Computed values

At the DFT-HSE06 level, Cd on Ga's site next to In on Ga's site in wurtzite GaN in P63mc (charge 0, spin 1/2, about Cs symmetry, nucleus: Ga with 4 N at 1.89 to 1.95 Å, 3.91 Å from the atom with the most spin, mean of 2 alike) shows a quadrupole coupling eQVzz/h of ⁶⁹Ga of -8.84 MHz, a field-gradient asymmetry η of 0.63, a net spin on the atom (in its Voronoi cell) of -0.002 electrons, a net s spin on the atom (in its PAW sphere) of -0.001 electrons, a net p spin on the atom (in its PAW sphere) of -0.003 electrons and a net d spin on the atom (in its PAW sphere) of 0.002 electrons.